At the vdW-DF-cx level, Ge2Sc2Te5 [P-3m1] (P-3m1 ordered phase, 0% dissimilar pairs) shows a heat of formation of -0.67 eV atom⁻¹.
At the DFT-PBE level, Ga6P4AsSb [Cm] shows a heat of formation of -0.32 eV atom⁻¹.
According to DFT-PBEsol, TaCo [P-6m2] has a heat of formation of 0.18 eV atom⁻¹.
According to PBE+D3, CuPS2 [Amm2] has a heat of formation of 0.08 eV atom⁻¹.
According to PET-OMat-S (machine-learned potential), Zn7Cu3 [C2] has a heat of formation of -0.07 eV atom⁻¹.
According to DFT (r2SCAN), KLaSn2Te6 [P4/mmm] (remark: doubtful: it includes the strain energy of another functional's geometry) has a heat of formation of -0.60 eV atom⁻¹.
According to SevenNet-l3i5 (machine-learned potential), Sn2Re2S7Se [Pm] (remark: doubtful: it includes the strain energy of another functional's geometry) has a heat of formation of -0.11 eV atom⁻¹.
According to DFT-PBEsol, Sr2HfTiO6 [Pmm2] (remark: doubtful: it includes the strain energy of another functional's geometry) has a heat of formation of -3.46 eV atom⁻¹.
At the PET-OMAD-S (machine-learned potential) level, HgPbSTe [R3m] shows a heat of formation of -0.22 eV atom⁻¹.
According to DFT (r2SCAN), CsKPdBr4 [Pmmm] (remark: doubtful: it includes the strain energy of another functional's geometry) has a heat of formation of -1.47 eV atom⁻¹.
According to PET-OMat-S+D3(BJ) (machine-learned potential), Cs2Cd3P2Se [P6/mmm] has a heat of formation of 0.16 eV atom⁻¹.
At the vdW-DF-cx level, SrVAs2 [P21/c] shows a heat of formation of -0.61 eV atom⁻¹.
According to DFT-PBEsol, spinel MgRh2O4 [Fd-3m] has a heat of formation of -1.36 eV atom⁻¹.
According to DFT-PBE, SrCo8P5 [Pmmn] has a heat of formation of -0.67 eV atom⁻¹.
According to DFT-PBE, rammelsbergite (NiAs2) [Pnnm] has a heat of formation of -0.23 eV atom⁻¹.
At the AM05 level, ordered Mg0.5Zn0.5O [P3m1] shows a heat of formation of -2.01 eV atom⁻¹.
According to DFT (LDA), MgZrSb2 [R-3m] has a heat of formation of -0.44 eV atom⁻¹.
According to TPSS, Mg2ZrGeO6 [Pmm2] (remark: doubtful: it includes the strain energy of another functional's geometry) has a heat of formation of -2.39 eV atom⁻¹.
Experiment gives MoN (phase not stated) a formation enthalpy of -17 kcal/mol. At the LAK level, NiAs-type MoN [P63/mmc] (remark: doubtful: it includes the strain energy of another functional's geometry) shows a heat of formation of -0.38 eV atom⁻¹.
According to DFT-PBEsol, Sr2ZrSnO6 [Amm2] has a heat of formation of -2.86 eV atom⁻¹.
According to PET-OMat-S (machine-learned potential), CrGa4 [Im-3m] has a heat of formation of -0.13 eV atom⁻¹.
At the DFT (LDA) level, TaSnTe4 [P2/m] (remark: doubtful: it includes the strain energy of another functional's geometry) shows a heat of formation of -0.18 eV atom⁻¹.
Measurements on InSe (phase not stated) find a formation enthalpy of -118 kJ/mol (298.15 K). At the PET-MAD-S 1.6 (machine-learned potential) level, CsCl-type InSe shows a heat of formation of -0.21 eV atom⁻¹.
Measurements on ZnS (sphalerite, F-43m) find a formation enthalpy of -201 kJ/mol (298 K). According to PET-OMat-S (machine-learned potential), 4H-ZnS [P63mc] (started as P63mc) has a heat of formation of -0.82 eV atom⁻¹.
At the rev-vdW-DF2 level, Zr3TaSe8 [P2/m] (remark: doubtful: it includes the strain energy of another functional's geometry) shows a heat of formation of -1.21 eV atom⁻¹.
According to DFT-PBEsol, TaNb2P3 [Cm] (Cm order with 42% unlike pairs) has a heat of formation of -1.09 eV atom⁻¹.
According to DFT-PBE, Al2B2N3P [Pmm2] (remark: doubtful: it includes the strain energy of another functional's geometry) has a heat of formation of -0.11 eV atom⁻¹.
At the rVV10 level, WTiS2Te2 [P3m1] shows a heat of formation of -0.65 eV atom⁻¹.
According to DFT-PBE, InLiO [P4/mmm] has a heat of formation of -1.10 eV atom⁻¹.
At the DFT-PBEsol level, Pt3PdSi4 [Pm] shows a heat of formation of -0.72 eV atom⁻¹.
According to DFT (r2SCAN), MgGeN2 [P3m1] (remark: doubtful: it includes the strain energy of another functional's geometry) has a heat of formation of -0.49 eV atom⁻¹.
At the PET-OMAD-S (machine-learned potential) level, ordered Hg0.5Mg0.5S [Cm] shows a heat of formation of -0.80 eV atom⁻¹.